Simulation summary

When La9AlGe3S21 (R3) is calculated with DFT (r2SCAN), the electron effective mass is 1.10 m0.
When YNbON2 (P1, #1) is calculated with DFT (r2SCAN), the theoretical energy band gap is 1.64 eV.
We ran DFT (r2SCAN) on Hf2Zr3Zn3 (Immm, #71) and found that its 5d orbital population per Hf atom (occupied states) is 3.2, its Hf 5d-band center vs. EF (occupied states) is -1.86 eV, its 4d orbital population per Zr atom (occupied states) is 3.4, its Zr 4d-band center vs. EF (occupied states) is -1.70 eV, its 3d orbital population per Zn atom (occupied states) is 9.9 and its Zn 3d-band center vs. EF (occupied states) is -7.37 eV.
When TlCoS4 (P-1) is calculated with r²SCAN+rVV10, the Bader volume averaged over Tl sites is 30.1 Å³, the Bader volume averaged over Co sites is 9.8 Å³ and the Bader volume averaged over S sites is 23.8 Å³.
When Mg3PdIn (C2/m, #12) is calculated with DFT (r2SCAN), the elastic stiffness constant C44 is 40.5 GPa, the elastic stiffness constant C55 is 41.6 GPa, the elastic stiffness constant C66 is 33.6 GPa, the elastic stiffness constant C15 is -0.6 GPa, the elastic stiffness constant C25 is 0.6 GPa and the elastic stiffness constant C35 is 7.4 GPa.
We ran DFT (r2SCAN) on recoil-free γ-ray resonance absorption by iridium-193 in Ca2Co2RhIr2B4 (Fmmm, #69) and found that its Ir isomer shift relative to Ir metal is 1.11 mm/s.
When ordered NiIn0.2Al0.8 (P4/mmm, #123) is calculated with DFT (r2SCAN), the absorptive part ε2 of the interband dielectric function averaged from 800 to 2500 nm is 7.7.
When Sc4Pt3 (R-3m, #166) is calculated with DFT (r2SCAN), the Bader volume averaged over Sc sites is 11.2 Å³ and the Bader volume averaged over Pt sites is 30.5 Å³.
We ran hybrid DFT (HSE06) on K4PdP2S8 (P-1) and found that its theoretical direct band gap is 2.82 eV and its theoretical band-gap energy (incl. SOC) is 2.82 eV.
When Na2Cd3Si3O10 (C2/c) is calculated with DFT (r2SCAN), the theoretical energy band gap is 3.16 eV.
We ran r²SCAN+rVV10 on Cu2SbTe2 (P6_3/mmc, #194) and found that its ε2^inter(0.5 eV) is 37, its ε2^inter(0.75 eV) is 56, its ε2^inter(1 eV) is 42, its ε2^inter(1.25 eV) is 50, its ε2^inter(1.5 eV) is 46 and its ε2^inter(2 eV) is 23.
When Ta2NbW2Mo4 (C2/m, #12) is calculated with DFT (r2SCAN), the elastic stiffness constant C11 is 400 GPa, the elastic stiffness constant C12 is 156 GPa, the elastic stiffness constant C13 is 210 GPa, the elastic stiffness constant C22 is 456 GPa, the elastic stiffness constant C23 is 159 GPa and the elastic stiffness constant C33 is 404 GPa.
We ran r²SCAN shifted to the HSE06 gap+SOC on Li3Mg5PbBi3 (R3m) and found that its theoretical onset–gap separation (E_onset − E_gap) is 0.46 eV, its direct-transition absorption onset at α = 10 × 10⁴ cm⁻¹ is 1.56 eV, its linear absorption coefficient (direct transitions, 589 nm) is 22 per μm and its ideal solar cell efficiency for a 0.5 μm thick absorber with direct absorption only is 1.0 %.
We ran DFT (r2SCAN) on Ta2NbW (Fm-3m, #225) and found that its 5d orbital population per Ta atom (occupied states) is 4.0, its Ta 5d-band center vs. EF (occupied states) is -1.86 eV, its 4d orbital population per Nb atom (occupied states) is 4.3, its Nb 4d-band center vs. EF (occupied states) is -1.81 eV, its 5d orbital population per W atom (occupied states) is 5.0 and its W 5d-band center vs. EF (occupied states) is -1.92 eV.
We ran DFT (r2SCAN) on LiLuIn2F6 (Fm-3m, #225) and found that its theoretical direct band gap is 3.41 eV.
We ran DFT (r2SCAN) on BaCa2LaAu4 (R-3m, #166) and found that its perceptual lightness L* is 79, its colour parameter a* is 7, its CIE 1976 b* coordinate is 40 and its chroma in the CIE L*a*b* colour space is 40.
We ran DFT (r2SCAN) on Hf4AuPN2 (P-6m2) and found that its real permittivity ε′ at 633 nm is -3.5 and its absorptive part ε2 of the complex permittivity for 633 nm light is 21.
In the lab, Sb2(SO4)3 (P21/c) shows a formation enthalpy of -2402 kJ/mol (298 K). When Sb2(SO4)3 (P21/c) is calculated with DFT (r2SCAN), the E_f is -1.38 eV/atom.
We ran DFT (r2SCAN) on Ba2GeSi3 (Fmmm) and found that its Ba 5d contribution to N(EF) in states per eV per Ba atom is 0.43, its Ge 4s contribution to N(EF) in states per eV per Ge atom is 0.17, its Ge 4p contribution to N(EF) in states per eV per Ge atom is 0.34 and its Si 3p contribution to N(EF) in states per eV per Si atom is 0.35.
When LiTi2CoIr2Al2 (P-4m2, #115) is calculated with DFT (r2SCAN), the Ti 3d contribution to N(EF) in states per eV per Ti atom is 1.07, the Co 3d contribution to N(EF) in states per eV per Co atom is 0.54, the Ir 5d contribution to N(EF) in states per eV per Ir atom is 0.32 and the Al 3p contribution to N(EF) in states per eV per Al atom is 0.46.
When Sr2Ag4Zn3Al (P-4m2, #115) is calculated with DFT (r2SCAN), the E_f is -0.21 eV/atom.
When SrNiSb (C2/m) is calculated with r²SCAN+rVV10, the theoretical energy band gap is 0.00 eV.
We ran DFT (r2SCAN) on MgRuPtGa (Pmmm, #47) and found that its DOS at EF is 0.31 per eV per atom.
When Cs2Pd3(P2O7)2 (Cmc2_1, #36) is calculated with DFT (r2SCAN), the non-SOC r2SCAN band gap is 1.93 eV.